BAsO3 in P2_12_12_1, orthorhombic | HSE06 | computed Eg (direct) 6.36 eV
Rh3Zn2Al in Cmmm | phonons alone in r2SCAN, at 300 K | electron λ_mfp (300 K, r2SCAN, any SOC correction applied) 24.3 nm | phonon-limited electrical resistivity at room temperature (r2SCAN, including any spin-orbit correction) 4.43 micro-ohm cm
mercury telluride HgTe9 in C2, monoclinic | r2SCAN+rVV10 | E_form -0.03 eV per atom
sodium silver aluminum silicide Na2AgAl4Si2 in P4/nmm, tetragonal, (001)-oriented surface | r²SCAN | E_surf 0.28 J/m^2
CdO2 (cadmium peroxide) in P4_2/mnm, tetragonal | a fit to the RPA's screening (on r2SCAN's bands) | inverse screening length 1.42 Å⁻¹
delafossite LaCuO2 | TASK | computed TASK lowest direct band gap minus fundamental band gap 0.02 eV
TiFe4Co4ZnGa2(112) slab in I-4m2, tetragonal | r²SCAN | E_surf 2.11 J/m^2
In3AsS3(201) slab in Cm, monoclinic | r2SCAN+rVV10 | E_surf 0.55 J/m^2
TlPO3 in P-421c, (100) surface | r²SCAN | E_surf 0.18 J/m^2
YGeTaO6 in P312, trigonal, temperature: 300 | Boltzmann equation in r2SCAN | average lattice thermal conductivity at room temperature (r2SCAN) 7.3 W/m·K | 300 K lattice thermal conductivity (LTC) in the lowest-κ direction from r2SCAN Boltzmann transport calculations 5.87 W/m·K | highest-to-lowest directional ratio of lattice thermal conductivity κl at room temperature obtained by solving the BTE with r2SCAN force constants 1.36 | average phonon linewidth-to-frequency ratio at room temperature from the Boltzmann transport equation with r2SCAN 2.00 % | r2SCAN BTE coherent share of κ_lat at room temperature 3.70 %
Sb4AsTe4(0001) slab in P-3m1, trigonal | r2SCAN+rVV10 | work function Φ 4.31 eV
Tl3InSb2Te2Se4 in P-3m1, trigonal | HSE06 | computed electronic band gap 0.54 eV